Simulation summary

Compound  Space group  System  Method  Remark  Mean ε_trans [%]
NaSrSb  P63/mmc  -0.5% uniaxial strain along [1-100]  HSE06  -  0.222
chalcopyrite zinc silicon diarsenide  -  +1.2% uniaxial strain along [001]  HSE06  -  -0.377
hexagonal TaTi5  P-62m  +1.2% uniaxial strain along [0001]  r2SCAN  -  -0.336
B35 iron monogermanide  -  +0.8% uniaxial strain along [11-20]  PBEsol  -  -0.243
tetragonal SnIn4Ni3  P4mm  +2.25% uniaxial strain along [110]  r2SCAN  -  -0.813
B11 TiAg  P4/nmm  -1.6% uniaxial strain along [110]  r2SCAN  -  0.646
rhombohedral NiTi3S6  R-3  -3% uniaxial strain along [1-100]  r2SCAN  -  0.655
α-B  R-3m  +0.8% uniaxial strain along [11-20]  HSE06  -  -0.114
HfTiAg10  I4/mmm  +0.5% uniaxial strain along [001]  r2SCAN  -  -0.212
chalcopyrite AgAlSe2  I-42d  +0.5% uniaxial strain along [001]  HSE06  -  -0.199
hcp Ru  P63/mmc  +0.75% uniaxial strain along [11-20]  r2SCAN  -  -0.172
tetragonal Mn2GeSe4  I-42m  -0.8% uniaxial strain along [001]  PBEsol  -  0.497
SnPtS4  P-4m2  +3% uniaxial strain along [001]  HSE06  -  -0.793
Ni6AlTe2  I4mm  +3% uniaxial strain along [001]  r2SCAN  -  -1.158
trigonal In3Ni2  P-3m1  +0.75% uniaxial strain along [11-20]  r2SCAN  -  -0.219
hexagonal Sc3Sb2Te  P63/mmc  +2% uniaxial strain along [1-100]  r2SCAN  -  -0.556
rhombohedral Ti2YLiO6  R3  -0.5% uniaxial strain along [11-20]  HSE06  -  0.206
tetragonal Fe2RuCr  P4/mmm  +2.4% uniaxial strain along [110]  PBEsol  doubtful  -0.533
tetragonal CdPb4S3Se2  I4/mmm  +2.4% uniaxial strain along [001]  HSE06  -  -0.108
tetragonal Bi3Ba6N2  I4/mmm  -1% uniaxial strain along [110]  r2SCAN  -  0.256
monoclinic C7H5P  Pc  -0.5% uniaxial strain along [010]  HSE06+D3  doubtful: the cell may not be fully relaxed  0.349
MgCd4Zn3S8  P3m1  +0.8% uniaxial strain along [0001]  r2SCAN  -  -0.249
hexagonal CuCNS  P63mc  -0.8% uniaxial strain along [1-100]  PBEsol  -  0.246
2H-copper(I) gallium oxide  -  +1% uniaxial strain along [0001]  PBEsol  -  -0.312
1T-hafnium(IV) selenide  -  +3% uniaxial strain along [1-100]  HSE06+D3  -  -0.471
rhombohedral CaSrS2O8  R-3  -1.6% uniaxial strain along [0001]  HSE06  -  0.443
CuScSeTe  R3m  -4.5% uniaxial strain along [11-20]  r2SCAN  -  1.742
tetragonal digallium trisulfide  I41md  -1% uniaxial strain along [001]  HSE06  -  0.209
trigonal Mo2InCsO8  P-3m1  +1.2% uniaxial strain along [11-20]  HSE06  -  -0.371
trigonal PbGeSeO6  P312  -0.75% uniaxial strain along [0001]  HSE06  -  0.122
tetragonal VRb2Br5  I4mm  -0.8% uniaxial strain along [001]  r2SCAN  -  0.320
tetragonal Al5Ni2RuCo2  P4mm  -1.5% uniaxial strain along [001]  PBEsol  -  0.440